Computed values

Al2Cu (space group I4/mcm), H-N interstitial pair, θ phase structure, 96-site supercell, 1.03 Å apart, sharing 2 host neighbours, H beside 3 Al, N beside 3 Al
functional: PBEsol on rescaled r2SCAN geometries
remark: not checked against measurements
E_b (positive if bound): -1.050 eV

a-SiO2 surface, F surface density 4.1 nm⁻², top Si atom (originally bonded to 3 O and 1 F) carrying 1 HCOO (the surface has 1 F fewer), 1.45 nm² cell
functional: r2SCAN+rVV10
remark: a state may be metastable; one patch of a glass that a learned potential made
Bader charge q of the silicon atom: 3.36 e
total net charge on the ligands (Bader): -0.83 e
outward displacement of the Si atom: -0.01 Å
shortest Si–surface bond length: 1.61 Å
no. of Si-surface bonds left: 3

amorphous InGaZnO4, O atom (bonded to 1 In, 1 Ga and 2 Zn; 3.28 Å from the defect) at an O vacancy (charge +2; the missing O was bonded to 1 Ga and 2 Zn; nearest metals Zn at 2.6 Å, Zn at 2.8 Å, Zn at 2.9 Å, Ga at 2.9 Å and Ga at 3.5 Å)
functional: LAK on r2SCAN geometries
remark: such values missed their lab check; a learned potential made the glass
¹⁷O QCC (C_Q): 0.88 MHz

TaNBr2(ads) → TaNBr(ads) + Br(ads) on ε-TaN(10-11) (N termination)
functional: r2SCAN+rVV10//rev-vdW-DF2
remark: this method puts whole depositions too far uphill
ΔE_r (each adsorbed species calculated separately): -0.12 eV

hydrogen-covered 2×1 silicon (001) surface, band of the rock of SiH2 bonded to two Si (the lower in wavenumber of 2 such; one mode per cell) at the reacting site before the step H* + H* → H2(g) (with both atoms from the first of two neighbouring top atoms that aren't dimerised (SiH-H and SiH-H); each site atom also has an outer H), 2.4 nm² cell
functional: rev-vdW-DF2
remark: not checked against measurements; less sure, as it couples to atoms that were held
IR intensity per cell from the dynamic dipole normal to the surface: 0.0 km/mol

near-interface O vacancy with 2 N substituted for 2 O beside it, for amorphous Al2O3 on amorphous In3GaZn2O8, 0.4 Å into the amorphous In3GaZn2O8 from interface 1
functional: r2SCAN meta-GGA
remark: one site in one model; shallow levels aren't counted; includes a wider rearrangement of the stack
q(E_F = E_VBM), a-In3GaZn2O8: 4 e
q at E_F = E_CBM of amorphous In3GaZn2O8: 1 e

intermediate in the aqueous cleavage of the Si-H bond of Si(SiH3)F2-H (a cluster model of silicon) by OH⁻, 3 further explicit waters, etchant at 1 mol/L, associative path; at this point: adduct
functional: B3LYP-D4/C-PCM
Si–H(leaving group) distance: 1.486 Å
Si–O bond distance (new bond): 1.701 Å
angle of the new bond relative to the bond to the leaving group: 118 °

Ti in place of one Co atom 4.1 Å below the Al/Co-terminated CoAl(110) surface
functional: RPBE on rescaled rev-vdW-DF2 geometries
remark: the same calculation in rev-vdW-DF2 missed its lab check on pure metals
substitution energy of Ti for Co relative to solid Ti and ferromagnetic bulk Co: 1.54 eV

gaseous Re(O)Me, name: methyloxorhenium
functional: CCSD(T)//ωB97X-D3(BJ)
first vertical ionization energy: 8.37 eV

clean Rh(111) surface, surface Rh atom (bonded to H and 9 Rh; level with the adsorbate-free surface's top heavy atom; one of 2 alike) beside reacted CH2 (split into CH (on Rh) and H (on Rh)), coverage 1.01 per nm²
functional: PBEsol ΔSCF on r2SCAN+rVV10 geometries
remark: other products may be lower
binding energy of the Rh 3d5/2 photoemission line (zero at the Fermi level, calibrated using one measured line): 306.74 eV
Rh 3d5/2 binding energy shift relative to the substrate peak: -0.48 eV

fcc Cu(111) / C54 TiSi2(001) junction, listed from the bottom up, matched at 13:4 surface cells, strained by up to 2.4%, each crystal's close-packed rows turned from the last one's by 15°, with a the shortest axis and c the longest
functional: r2SCAN meta-GGA
remark: an idealized interface
interfacial layer separation between the bottom Cu and the top TiSi2: 2.13 Å
nearest-neighbor Cu-Si separation between the lower Cu and the upper TiSi2: 2.30 Å
nearest-neighbor Cu-Ti separation between the lower Cu and the upper TiSi2: 2.44 Å

amorphous In-Zn mixed oxide with a molar In-to-Zn ratio of 1:1, O atom (bonded to 4 In at 2.09 to 2.25 Å), defect-free, quenched sample 4
functional: LAK on r2SCAN geometries
remark: such values missed their lab check; a learned potential made the glass; the sign means little, as η is near 1
¹⁷O QCC (C_Q): 1.91 MHz